V_Si near the SiO2/4H-SiC(11-20) interface, in 4H-SiC, 3.8 Å from interface 1, site coordinated by 4 C | HSE06 (remark: one site in one model; this method missed its lab check) | E_vert(-2 → -3) − EV in 4H-SiC 3.23 eV | E(q = -3, geometry of q = -2) − E(q = -3, relaxed geometry) 0.35 eV | E_vert(-3 → -2) − EV in 4H-SiC 2.53 eV | E(q = -2, geometry of q = -3) − E(q = -2, relaxed geometry) 0.35 eV | configuration-coordinate difference ΔQ between the -2 and -3 charge states 0.9 amu^½ Å